Computed values

formula & case & theory & remark & E_FS relative to isolated neutral passivated site + H₂S(g) [eV] \\
\hline
Si dangling bond with two N and one O back bonds near the Si(001)/Si₄O₅N₂ interface & 1.9 Å into the amorphous Si4O5N2 from interface 1, total charge 0, reaction: Si-H + H2S → Si-SH + H2 & RPBE & one path at one site in one model; an end point may not be fully relaxed; the products have a lower arrangement; not checked against measurements & 0.86 \\